r2SCAN gives a Zn atom (bonded to 4 O; 3.32 Å from the defect) at interstitial H (charge -1; as H on metal; nearest metals Zn at 1.6 Å, Zn at 1.8 Å, Ga at 3.1 Å, Ga at 3.2 Å and Zn at 3.3 Å) in amorphous Ga-Zn-O with Ga:Zn = 1:1 (remark: such values missed their lab check; a learned potential made the glass; usually not the lowest form at this charge) a ⁶⁷Zn quadrupole coupling constant (C_Q) of 32.1 MHz and a quadrupolar asymmetry of 0.64. r2SCAN+rVV10 predicts that the etch step *GaBr + HBr(g) → *GaBr-Br + H (on 1 N), where Br is shared with Ga (HBr splitting its H-Br bond; once the site has reacted with 1 HBr) on (10-10) face of GaN with no preadsorbed species (0.99 nm² cell) (remark: other bonds change too; the product isn't quite the equation's) has a ΔE_ZPE for forming the product from the separated reactants of 0.16 eV. optB88-vdW//rev-vdW-DF2 gives Al(CH3)2Cl* decomposition to Al(CH3)2* + Cl* over Al/Rh-terminated RhAl(110) with 15.8 atoms/nm² of predeposited rhodium (1.01 nm² cell) (remark: the same calculation in rev-vdW-DF2 missed its lab check on clean surfaces' barriers; an adsorbed state may be short-lived; it may split as it lands) a transition-state energy relative to the adsorbed reactant of 0.21 eV. one-shot HSE06 on r2SCAN+rVV10 orbitals and geometries predicts that an unsupported 6-cation-layer slab model of the rutile (P42/mnm) TiO2 (110) surface (2×1 cell, bare, doped with 2 Sc for Ti and 1 O vacancy per 38 Å² cell, dopants in the second cation layer) (remark: not checked against measurements; one-shot gaps come out too wide in this compound; the k-mesh can miss a band edge) has a depth of the conduction band minimum below the vacuum level of the face near the dopants of 3.88 eV, a χ (surface far from the dopants) of 4.38 eV and a calculated electronic band gap (counting any surface states) of 3.89 eV.